Simulation summary

At the DFT (r2SCAN) level, an O vacancy near the interface of SiO2 on Si(001) under 1.5% biaxial compression (0.3 Å into the Si from interface 1, at a site bonded to 2 Si) (remark: one site in one model; shallow levels aren't counted) shows a stable charge state throughout the Si band gap of 0.00 e.